First-principles data

When the VTe₄(1 0 0) surface (P4/mcc) (12.7 Å thin film) is calculated with LDA (remark: doubtful: it includes the strain energy of another functional's geometry), the surface energy σ is 0.24 J m-2.
When Co₅Pt₂Pd (R3m) is calculated with r²SCAN, the D(E) averaged from about 0.4 eV below to about 0.4 eV above E_F is 0.896 states/eV per atom, the spin polarization ratio near the Fermi energy is -67.14 % and the maximum site-projected spin moment is 2.113 μB.
When Nb_Cu in Sr₂CuO₃ (Immm) (1 of 5 replaced) is calculated with r²SCAN, the D(E) averaged from about 0.4 eV below to about 0.4 eV above E_F is 0.165 states/eV per atom.
We ran r²SCAN on the ZrIrP(1 0 0) surface (Pnma) (9.7 Å thin film) and found that its workfunction is 4.56 eV.
When the (001) surface of RuGeSi (P4/nmm) (10.7 Å film) is calculated with BLYP (remark: doubtful), the D(E) averaged from about 0.2 eV below to about 0.2 eV above E_F is 0.399 states/eV per atom.
We ran GGA-PBEsol on Pd_Ag⁰ in PdAg₂F₆ (P3̄1m) (27-atom host supercell) and found that its net spin magnetic moment per cell is 1 μB and its maximum site-projected spin moment is 0.866 μB.
When the (010) surface of MgHg2SSe2 (Cmc21) (3.6 Å film) is calculated with HLE16, the calculated energy band gap is 2.28 eV.
When the FeCoPt₂(0 1 0) surface (Cm) (5.4 Å thin film) is calculated with r²SCAN, the D(E) averaged from about 0.2 eV below to about 0.2 eV above E_F is 0.744 states/eV per atom, the spin polarization ratio near the Fermi energy is -45.97 % and the maximum site-projected spin moment is 3.317 μB.